{"compound": "double perovskite Ba2YSbO6", "space_group": "Fm-3m", "method": "DFT-r2SCAN", "cell volume per atom [A^3/atom]": 15.0}
{"compound": "CuSe₂ (010) [Pnnm]/TaO₂ (101) [P4₂/mnm] junction, lattice match 2", "method": "r2SCAN+rVV10", "ideal work of separation [J/m2]": 1.74, "shortest interatomic distance across the interface [Å]": 2.33, "ΔΦ (CuSe₂ relative to TaO₂) [eV]": 1.78}
{"compound": "AgNbO₃/NaNbO₃ heterojunction, pseudomorphic on NaNbO₃(001)", "method": "a dielectric-dependent hybrid + spin-orbit coupling", "valence band discontinuity ΔEv (positive if higher in AgNbO₃) [eV]": 1.09, "theoretical Eg(AgNbO₃) [eV]": 2.12, "theoretical Eg(NaNbO₃) [eV]": 3.53}
{"compound": "RbAu (110) [Pm-3m]/InSe (0001) [P6₃/mmc] junction", "method": "r2SCAN+rVV10", "ideal work of separation [J/m2]": 0.300, "shortest interatomic distance across the interface [Å]": 3.13, "interfacial dipole shift [eV]": -0.817}
{"compound": "Sr₃BiN (110) [Pm-3m]/SiC (110) [F-43m] junction", "method": "r2SCAN+rVV10", "ideal work of separation [J/m2]": 1.75, "shortest interatomic distance across the interface [Å]": 1.76, "interfacial dipole shift [eV]": -3.58}
{"compound": "BiTaO₄ (010) [Pnna]/SnO₂ (101) [P4₂/mnm] junction", "method": "r2SCAN+rVV10", "ideal work of separation [J/m2]": 1.04, "shortest interatomic distance across the interface [Å]": 2.18, "interfacial dipole shift [eV]": -2.70}
{"compound": "P4/nmm BaHI(001) on P-4m2 AlInP2(112) [zincblende (110)]", "method": "r2SCAN+rVV10 with HSE06 band edges", "valence band discontinuity ΔEv (positive if higher in BaHI) [eV]": -0.533, "conduction band discontinuity ΔEc (positive if higher in BaHI) [eV]": 0.773}
{"compound": "Pb (110) [Fm-3m]/AgCd₂GaS₄ (100) [Pmn2₁] junction", "method": "r2SCAN+rVV10", "remark": "this method failed a lab check: work of separation", "ideal work of separation [J/m2]": 0.462}
{"compound": "KAuO₂ (011) [Pmmm]/Si (110) [Fd-3m] junction", "method": "r2SCAN+rVV10", "ideal work of separation [J/m2]": 2.61, "shortest interatomic distance across the interface [Å]": 1.64, "interfacial dipole shift [eV]": -1.05}
{"compound": "MgSiN₂ (100) [Pna2₁]/Ag₂O (110) [Pn-3m]", "method": "r2SCAN+rVV10 with HSE06 band edges", "valence band discontinuity ΔEv (positive if higher in MgSiN₂) [eV]": -0.132, "conduction band discontinuity ΔEc (positive if higher in MgSiN₂) [eV]": 4.43}
{"compound": "Nb₃Ge (111) [Pm-3n]/InN (0001)A [P6₃mc] junction", "method": "r2SCAN+rVV10", "remark": "this method failed a lab check: work of separation", "ideal work of separation [J/m2]": 4.08}
{"compound": "MnNi₁₂Sb₃", "space_group": "P4/mmm", "method": "DFT-r2SCAN", "formation energy from the elements [eV per atom]": -0.12}
{"compound": "CdO (100) [Fm-3m] covered by ZrS (001) [P4/nmm]", "method": "r2SCAN+rVV10 with HSE06 band edges", "remark": "this method failed a lab check: a barrier's change between two metals on one substrate", "n-type Schottky barrier height [eV]": -1.01, "p-type Schottky barrier height [eV]": 1.89}
{"compound": "Zr₅Si₃/Si (001) stack", "method": "DFT-r2SCAN", "interfacial energy [J/m2]": 0.953}
{"compound": "Fe₅CoGa₂", "space_group": "Pbam", "method": "DFT-r2SCAN", "cell volume per atom [A^3/atom]": 12.1}
{"compound": "MoO₃ (100) [Pnma]/Rb₂S (110) [Fm-3m]", "method": "r2SCAN+rVV10 with HSE06 band edges", "valence band discontinuity ΔEv (positive if higher in MoO₃) [eV]": -2.47, "conduction band discontinuity ΔEc (positive if higher in MoO₃) [eV]": -2.23}